Calculated properties

Within PBEsol + Kubo-Greenwood, randomly distributed Zn_Ru substitutional defects in RuAl (space group Pm3̄m) (mean over directions with stationary atoms, defect-to-lattice-site ratio 2.8:100, or 6% of the ruthenium positions) is found to have a ρ_res of 17.3 μΩ-cm and a ρ_res/c (c = defect concentration) of 6.1 μΩ cm per % of sites.